Calculated properties

Ba2BiSb2 [C2/m]
functional: r2SCAN+rVV10
formation energy: -1.03 eV per atom

Pb6Sb6S17 [P21212]
functional: r2SCAN
formation energy: -0.44 eV per atom